Within HSE06, a Si atom (bonded to 1 O at 1.65 Å and 3 Si at 2.38 to 2.49 Å; 1.3 Å from the defect's centre; 0.4 Å into the Si from the Si/SiO2 interface at the channel's upper face) at an O vacancy (charge 0; 0.1 Å into the amorphous SiO2 from the Si/SiO2 interface at the channel's upper face) in a stack of ZrO₂/SiO₂/Si(001) (remark: one small model of the interface) is found to have a ground-state intrinsic atomic orbital (IAO) charge on the silicon atom of 0.56 e.
Within HSE06, a Si atom (bonded to 3 O at 1.62 to 1.69 Å and 1 Si at 2.38 Å; 1.3 Å from the defect's centre; 1.1 Å into the amorphous SiO2 from the SiO2/HfO2 interface nearest the channel's upper face) at an O vacancy (charge 0; 2.1 Å into the amorphous SiO2 from the SiO2/HfO2 interface nearest the channel's upper face) in a stack of HfO₂/SiO₂/Si(001) (remark: one small model of the interface) is found to have a ground-state intrinsic atomic orbital (IAO) charge on the silicon atom of 1.29 e.
A Si atom (bonded to 3 Si at 2.35 to 2.40 Å; 2.1 Å from the defect's centre; 7.6 Å into the Si from the other interface) at a Si vacancy (charge -1; spin moment 1 μB; 7.5 Å into the Si from the interface) in a stack of coherent Si₀.₇₅Ge₀.₂₅/Si(001) heterostructure with Si₀.₇₅Ge₀.₂₅ strained to the substrate was studied in HSE06 (remark: one small model of the interface), where its ground-state intrinsic atomic orbital (IAO) charge on the silicon atom equals -0.15 e.
Within HSE06, a Si atom (bonded to 3 O at 1.62 to 1.64 Å and 1 Si at 2.52 Å; 1.4 Å from the defect's centre; 3.1 Å into the amorphous SiO2 from the interface) at an O vacancy (charge 0; 2.2 Å into the amorphous SiO2 from the interface) in a stack of SiO₂ on a 4H-SiC(112̄0) substrate (remark: one small model of the interface) is found to have a ground-state intrinsic atomic orbital (IAO) charge on the silicon atom of 1.44 e.
Within HSE06, a Si atom (bonded to 3 Si at 2.32 to 2.36 Å and 1 Ge at 2.39 Å; 3.8 Å from the defect's centre; 7.8 Å into the Si0.75Ge0.25 from the interface) at a Ge vacancy (charge -1; spin moment 1 μB; 7.7 Å into the Si0.75Ge0.25 from the interface) in a stack of SiO₂/Si₀.₇₅Ge₀.₂₅(001) strained to Si (remark: one small model of the interface; the alloy is an ordered stand-in) is found to have a ground-state intrinsic atomic orbital (IAO) charge on the silicon atom of 0.00 e.